crystal & case & method & result \\
\hline
gaseous Sn(iPr)(NMe2) & name: (dimethylamido)(isopropyl)tin & ωB97M-V//ωB97X-D3(BJ) & proportion of Sn 5p character in the extra electron's orbital in the optimised anion structure 90 %; proportion of N 2p character in the extra electron's orbital in the optimised anion structure 5 %; RMS radius of the excess-electron orbital in the relaxed anion 2.3 angstrom \\
gaseous SnHMe2 & name: hydridodimethyltin & ωB97M-V//ωB97X-D3(BJ) & proportion of Sn 5p character in the extra electron's orbital in the optimised anion structure 58 %; proportion of Sn 5s character in the extra electron's orbital in the optimised anion structure 21 %; proportion of C 2p character in the extra electron's orbital in the optimised anion structure 10 %; proportion of H 1s character in the extra electron's orbital in the optimised anion structure 8 %; RMS radius of the excess-electron orbital in the relaxed anion 2.0 angstrom \\